DFT results

DFT-PBE run on rhombohedral indium gallium aluminum oxide (In2GaAlO6) [R3] finished: volume = 11.1 Å³/atom